compound	symmetry	system	method	remark	static relative permittivity	lab value
LaYTl2Te4	P2/m	-	r²SCAN	doubtful	20.9	-
NiAs-type MgTe	P63/mmc, #194	-	PBEsol	-	18.9	MgTe (β, wurtzite, P63mc): static permittivity 6.1
rhombohedral Ga3InS6	R3, #146	-	r²SCAN	doubtful	24.8	-
BaIn2TeSe3	C2	-2% biaxial strain in the (100) plane	r²SCAN	-	11.1	-
rhombohedral CsBrF2	R-3m, #166	-	PBEsol	-	7.9	-
NaBi2TaO6	R3	+3% biaxial strain in the (10-10) plane, other dimensions held	r²SCAN	-	27.5	-
cubic K2SiCl6	Fm-3m, #225	-	N12	-	8.5	-
orthorhombic Be2PN3	Cmc21, #36	-0.75% uniaxial strain along [001]	r2SCAN+D3(BJ)-ATM	-	8.5	-
orthorhombic CsSrI3	Cmcm, #63	-	r²SCAN	-	6.1	-
tetragonal Mg2SnSiN4	I-42m, #121	-4.5% uniaxial strain along [100]	r2SCAN+D3(BJ)	-	8.8	-
CuInGeS4	I-4	-	PBEsol	doubtful	10.7	-
orthorhombic SrCa2SSe2	Immm, #71	-3.6% biaxial strain in the (001) plane, other dimensions held	r²SCAN	-	10.1	-
monoclinic BiNbO4	P2/c, #13	-	r²SCAN	-	61.6	BiNbO4 (Pnna): static permittivity 41 (ceramic, sintered at 920 C with ZnO-B2O3 aid, microwave frequency)
monoclinic NaAgAl2S2Te2	C2, #5	-	r²SCAN	-	9.2	-
monoclinic K2CaZnSTe2	Cm, #8	-	r²SCAN	-	8.7	-
tetragonal SrGaScS4	P4/nbm, #125	on the lattice of SrGaAlS4	PBEsol	-	10.6	-